Calculated properties

YCuPdIn (F-43m, No. 216) (keeping the YPtPdIn lattice) was studied in WC, where its density of states within about 0.2 eV of the Fermi level equals 0.597 states/eV per atom and its mean Fermi velocity equals 5.603 10⁵ m/s.
ordered Sn0.25Ge0.5Si0.25O2 (P-4, No. 81) was studied in PBE0, where its calculated smallest direct gap equals 5.986 eV.